Computed values

1. 1T-vanadium diselenide, Sn_Se, 1 in 18: BEEF-vdW DOS near EF (about ±0.4 eV) 0.678 states/eV per atom, spin polarization near the Fermi level 8.74 %, M_tot per cell 5.069 μ_B, highest spin moment of any atom 1.275 μ_B
2. trigonal Sr3NiAl3Ge2 (#157), neutral Al_i, 27-atom cell: r²SCAN+SOC DOS near EF (about ±0.4 eV) 0.278 states/eV per atom
3. trigonal TiPtSe3Te (#156), neutral H_i, 24-atom cell: vdW-DF DOS near EF (about ±0.4 eV) 0.503 states/eV per atom
4. trigonal GaAl2N2As (#156), Cd_Al (site 3 of 4), 1 in 16: r2SCAN meta-GGA DOS near EF (about ±0.4 eV) 0.066 states/eV per atom
5. Sc2Rh4Pt2B (I4/mmm), neutral Pt vacancy, 36-atom cell: DFT (PBEsol) DOS near EF (about ±0.4 eV) 0.660 states/eV per atom
6. BaMgCu2 (R-3m), Pb substituting for Mg, 1 in 8: optB88-vdW DOS near EF (about ±0.4 eV) 0.526 states/eV per atom
7. tetragonal Si6C (#119), Ge_Si (site 4 of 7), 8.33% Ge: r2SCAN meta-GGA DOS near EF (about ±0.4 eV) 0.038 states/eV per atom
8. Y3Co (Pnma): r²SCAN+rVV10 DOS near EF (about ±0.4 eV) 1.071 states/eV per atom
9. La2Pd3InGa4 (C222): v2-sregTM DOS near EF (about ±0.4 eV) 0.578 states/eV per atom
10. Cu3P (P63cm), S substituting for P, 1 in 6: DFT (PBEsol) DOS near EF (about ±0.4 eV) 0.197 states/eV per atom
11. γ-Nb4N3 (#139), Au_Nb (5-fold site), 1 in 20: SOGGA DOS near EF (about ±0.4 eV) 0.428 states/eV per atom
12. tetragonal CaNiCN (#129), B_N, 1 in 8: MS1 DOS near EF (about ±0.4 eV) 0.316 states/eV per atom
13. Cu3AsS4 (P-43m), P substituting for S, 1 in 16: DFT (PBEsol) DOS near EF (about ±0.4 eV) 0.405 states/eV per atom
14. tetragonal ordered YPt2In0.5Ga1.5 (#115): MS-PBEl DOS near EF (about ±0.4 eV) 0.474 states/eV per atom
15. Ni3Ti-type TiPt3, Mo_Ti (site 1 of 2), 1 in 8: HSE06 hybrid DFT DOS near EF (about ±0.4 eV) 0.319 states/eV per atom
16. orthorhombic TiTaCo2Al4 (#25), Mo_Ta, 1 in 4: r2SCAN meta-GGA DOS near EF (about ±0.4 eV) 0.460 states/eV per atom
17. orthorhombic Ni8AgCu4Sn3 (#47): vdW-DF3-opt2 DOS near EF (about ±0.4 eV) 0.474 states/eV per atom
18. rhombohedral Sc2Ru3Ni (#166): r2SCAN meta-GGA DOS near EF (about ±0.4 eV) 0.778 states/eV per atom
19. monoclinic Y4Co4Ga (#12): DFT (PBEsol) DOS near EF (about ±0.4 eV) 1.033 states/eV per atom
20. monoclinic ordered AlAs0.5Sb0.5 (#8), neutral Va_Al (next to 2 Al, 4 As and 2 Sb), 32-atom cell: HSE06 hybrid DFT DOS near EF (about ±0.4 eV) 0.298 states/eV per atom
21. Ti3Ni4 (R-3), Rh substituting for Ni (14-fold site), 1 in 16: AM05 DOS near EF (about ±0.4 eV) 0.850 states/eV per atom
22. monoclinic Ti3Hf2C2N3 (#5): r2SCAN meta-GGA DOS near EF (about ±0.4 eV) 0.339 states/eV per atom
23. Pt2AuAg3 (P-3m1): r²SCAN-L DOS near EF (about ±0.4 eV) 0.381 states/eV per atom
24. tetragonal TaPt9Ga2 (#123), neutral Va_Pt (site 1 of 4), 24-atom cell: DFT (PBEsol) DOS near EF (about ±0.4 eV) 0.428 states/eV per atom